Task: estimate the OFR2 result for InAlS2 (C2/m) (remark: doubtful: it includes the strain energy of another functional's geometry).
Answer: energy relative to the I4/mcm phase 52.96 meV per atom

Q: What does LDA give for ZrCrSe4 (P2/m)?
A: The total magnetic moment per atom is 0.4 μB/atom.

Task: estimate the r2SCAN+SOC result for NbPd2 (Immm) ((001) biaxial strain, ε = +2.4%).
Answer: calculated VBM–CBM gap 0.0 eV

Task: estimate the MACE-MPA-0 (machine-learned potential) result for NbZrW2C4 (P2/m).
Answer: V/N 11 Å³ per atom

Q: What does HSE06 give for GaCu2Ag (P4/mmm) (at the lattice parameters of AuCu2Ag)?
A: The C13 is 82.89 GPa, the C33 is 89.07 GPa, the C44 is 59.05 GPa, the Poisson's ratio (Hill) is 0.373, the v_L (polycrystal) is 3.685 km s⁻¹ and the transverse elastic wave velocity in the polycrystal is 1.657 km s⁻¹.

Q: What does LDA give for rutile VO2 (P42/mnm) (+3% shear strain between [001] and [100])?
A: The total magnetic moment per atom is 0.3 μB/atom.

Q: What does r2SCAN+rVV10 give for In2B2N3As (P3m1)?
A: The formation energy per atom is 0.0 eV per atom.

Q: What does r2SCAN+rVV10 give for Ge6SnSe8 (R-3)?
A: The hole effective mass m_h* harmonically averaged over directions is 0.947 m_0.

Task: estimate the r2SCAN+D3(BJ) result for ZnSeO4 (I41/a) (+0.75% uniaxial strain along [100]) (remark: doubtful: two programs disagree under rev-vdW-DF2).
Answer: cell length c 13.47 angstrom

Task: estimate the SOGGA11 result for FrRb2TaTe4 (I-42m).
Answer: formation energy per atom -0.8 eV per atom

Q: What does HSE06 give for In2Cu2Sn3 (I4/mmm)?
A: The calculated VBM–CBM gap is 0.0 eV.

Task: estimate the LDA result for L12 YTl3.
Answer: calculated VBM–CBM gap 0.0 eV
In experiments on it, the band gap is 0 eV (L1_2, a metal, no gap).

Task: estimate the HLE17 result for SO2Cl2 (Fdd2) (pressure: 4 GPa) (remark: doubtful).
Answer: hole effective mass m_h* harmonically averaged over directions 4.956 m_0

Task: estimate the vdW-DF-cx result for Ti5Pt3Ni2Ge5 (C2) (at 10 GPa).
Answer: calculated VBM–CBM gap 0.7 eV

Q: What does r2SCAN give for TaVCo6 (Pmm2) (remark: doubtful)?
A: The crystallographic density D_x is 10.41 g/cc, the mean nearest-neighbor separation is 2.421 angstrom, the unit-cell parameter a is 4.139 angstrom, the lattice constant b is 4.966 angstrom, the cell length c is 4.541 angstrom and the average distance from the V site to its 12 nearest neighbors is 2.550 angstrom.

Q: What does r2SCAN give for La4Pt2Pd2As3P (C2) ((001) biaxial strain, ε = -1%) (remark: doubtful)?
A: The energy difference ΔE with respect to the unstrained lattice is 3.795 meV per atom.